Nd2Ni12Ge8H (P3m1), no spin | r²SCAN | density: 8.53 g/cm³ | states at Fermi level: 0.697 per eV per atom
triclinic Y16C7PS8 (P-1) | HSE | density: 4.83 g/cm³ | energy above competing phases: 3 meV/atom
trigonal CaCd4Te5 (P3m1) | r2SCAN+rVV10 | density: 5.16 g/cm³ | energy above competing phases: 87 meV/atom | cohesive energy: 2.72 eV/atom
monoclinic GeV3O9 (Cc) | r2SCAN+U | density: 3.24 g/cm³ | energy above competing phases: 54 meV/atom
LiSn2Se3 (Immm) | r2SCAN+rVV10 | density: 5.61 g/cm³ | energy above competing phases: 25 meV/atom | cohesive energy: 3.46 eV/atom | states at Fermi level: 0.35 per eV per atom
triclinic RuSi4P4 (P1) | r2SCAN+rVV10 | density: 3.72 g/cm³ | energy above competing phases: -85 meV/atom | cohesive energy: 4.88 eV/atom
tetragonal Mg2CdZn2Se5 (I-4m2) | r2SCAN+rVV10 | density: 4.56 g/cm³ | energy above competing phases: 21 meV/atom | cohesive energy: 3.22 eV/atom
trigonal Ag18PdN6Se5O18 (P3), no spin | r²SCAN | density: 6.61 g/cm³ | cohesive energy: 3.11 eV/atom
Pd3HgPbSe2 (R-3m) | r²SCAN | density: 9.92 g/cm³ | energy above competing phases: 1 meV/atom | cohesive energy: 3.34 eV/atom | states at Fermi level: 0.38 per eV per atom
pyroxene CaMnGe2O6 | r2SCAN+U | density: 4.50 g/cm³ | energy above competing phases: -12 meV/atom
triclinic niobium trisulfide | r²SCAN | density: 3.92 g/cm³ | energy above competing phases: 17 meV/atom | cohesive energy: 4.75 eV/atom; vs lab value: density 4.143 g/cm³ (distorted ZrSe3 type)
orthorhombic SrZn2As2 (Pnma) | r²SCAN | density: 5.57 g/cm³ | energy above competing phases: 29 meV/atom | cohesive energy: 2.88 eV/atom
hexagonal Hf2GaO (P6_3/mmc) | r²SCAN | density: 12.09 g/cm³ | cohesive energy: 6.01 eV/atom | states at Fermi level: 0.538 per eV per atom
rhombohedral ZrNbN2 (R-3m) | r²SCAN | density: 7.76 g/cm³ | energy above competing phases: 108 meV/atom | cohesive energy: 6.95 eV/atom | states at Fermi level: 0.35 per eV per atom
hexagonal Zr5Sn3 (P6_3/mcm) | r2SCAN+rVV10 | density: 7.46 g/cm³ | energy above competing phases: -29 meV/atom | cohesive energy: 5.67 eV/atom | states at Fermi level: 0.48 per eV per atom
LaAlS3 (Pnma) | r2SCAN+rVV10 | density: 4.39 g/cm³ | energy above competing phases: 26 meV/atom | cohesive energy: 5.35 eV/atom
trigonal Cd3Te2S (P3m1) | r2SCAN+rVV10 | density: 5.53 g/cm³ | energy above competing phases: 45 meV/atom | cohesive energy: 2.56 eV/atom
trigonal calcium thioaluminate (P-3m1) | r2SCAN+rVV10 | density: 2.38 g/cm³ | energy above competing phases: 116 meV/atom | cohesive energy: 4.67 eV/atom
tetragonal Mo2OsB2 (P4/mbm) | r²SCAN | density: 12.08 g/cm³ | energy above competing phases: 156 meV/atom | cohesive energy: 6.62 eV/atom | states at Fermi level: 0.46 per eV per atom
cubic Co2ZnGe (Fm-3m) | r2SCAN+rVV10 | density: 9.32 g/cm³ | energy above competing phases: 39 meV/atom | cohesive energy: 3.99 eV/atom | states at Fermi level: 0.33 per eV per atom
rhombohedral Y6B (R-3), no spin | r²SCAN | density: 4.19 g/cm³ | cohesive energy: 4.37 eV/atom | states at Fermi level: 1.702 per eV per atom
orthorhombic Ho3CoO6 (Cmc2_1) | r2SCAN+U | density: 8.33 g/cm³ | energy above competing phases: 29 meV/atom
monoclinic Tm13In2 (C2/m) | r²SCAN | density: 9.36 g/cm³ | energy above competing phases: 45 meV/atom | states at Fermi level: 0.95 per eV per atom
tetragonal Na2AlBO4 (I-4), no spin | r²SCAN | density: 2.99 g/cm³ | cohesive energy: 5.49 eV/atom
Cr3Si-type Mo3Os | GGA-PBEsol | density: 13.15 g/cm³ | energy above competing phases: 27 meV/atom | states at Fermi level: 0.93 per eV per atom; vs lab value: density 13.1 g/cm³ (approximate)
triclinic Na4Ni5O10 (P-1) | r2SCAN+U+rVV10 | density: 4.75 g/cm³ | energy above competing phases: 0 meV/atom
Nd3GaO6 (Cmc21) | r²SCAN | density: 6.65 g/cm³ | energy above competing phases: -20 meV/atom
rhombohedral NiAl15Sb12As4 (R3m) | r2SCAN+rVV10 | density: 4.25 g/cm³ | energy above competing phases: 94 meV/atom | cohesive energy: 3.59 eV/atom | states at Fermi level: 0.15 per eV per atom
trigonal Sr3Pd2Zn2P4 (P-3m1) | r²SCAN | density: 5.16 g/cm³ | energy above competing phases: 1 meV/atom | cohesive energy: 3.72 eV/atom | states at Fermi level: 0.22 per eV per atom
rhombohedral Ca3PbSe4 (R-3m) | r2SCAN+rVV10 | density: 5.01 g/cm³ | energy above competing phases: 13 meV/atom | cohesive energy: 4.48 eV/atom
RuIrSb4C6O6F26 (P1) | r2SCAN+rVV10 | density: 3.63 g/cm³ | energy above competing phases: 111 meV/atom | cohesive energy: 4.44 eV/atom
orthorhombic Ag2SiSeS2 (Imm2) | r2SCAN+rVV10 | density: 4.83 g/cm³ | energy above competing phases: 60 meV/atom | cohesive energy: 3.71 eV/atom